MACE-MPA-0 (machine-learned potential) predicts that Ba2SnPbHf4O12 (Pmm2) (remark: doubtful: the cell and its end members may not have kept one structure) has a mixing energy relative to BaPbHf2O6 and BaSnHf2O6 in the Amm2 structure of -1.175 meV per atom.